First-principles data

| Formula | Space group | Method | Volume [Å³/atom] |
|---|---|---|---|
| K2ThPbSeS3 | No. 6 | PBEsol | 28.6 |